Calculated properties

| Crystal | Space group | Functional | Remark | Formation energy [eV per atom] |
|---|---|---|---|---|
| Ta5W2 | R-3m | PET-OMAD-S (machine-learned potential) | - | -0.05 |
| Mg$_{3}$Zn$_{3}$S$_{2}$Te$_{4}$ | P3m1 | DFT-r2SCAN | - | -0.91 |
| HfTi3C2N2 | Pmmm | PET-MAD-S 1.6 (machine-learned potential) | - | -1.54 |
| Ba$_{2}$Y$_{2}$AgAuSe$_{2}$Te$_{4}$ | Amm2 | WC | doubtful: it includes the strain energy of another functional's geometry | -1.36 |
| ZrTi2ZnIn2 | I4/mmm | BEEF-vdW | - | -0.16 |
| BaO$_{3}$ | Aea2 | DFT-PBEsol | - | -1.48 |
| Ti$_{3}$AlB$_{4}$ | Pmmm | DFT-PBEsol | - | -0.91 |
| Ba$_{2}$SnI$_{6}$ | C2/m | MS2 | doubtful: it includes the strain energy of another functional's geometry | -1.53 |
| Pb$_{3}$Si$_{4}$Ge | Pm | PET-MAD-S 1.6 (machine-learned potential) | - | 0.30 |
| SnHgSeTe | P6$_{3}$mc | SCAN | doubtful: it includes the strain energy of another functional's geometry | -0.13 |
| Cu2Al2S2TeSe | P1 | DFT-r2SCAN | - | -0.76 |
| YAuSTe | R-3m | rVV10 | - | -1.12 |
| In$_{4}$NP$_{2}$As | R3m | DFT-HSE06 | - | -0.07 |
| NiCuIn4 | P4/mmm | OFR2 | - | -0.14 |
| MoSi2C3 | P3m1 | DFT-PBEsol | - | 0.11 |
| Pb$_{4}$Br$_{4}$I$_{3}$Cl | Cm | DFT (LDA) | doubtful: it includes the strain energy of another functional's geometry | -1.15 |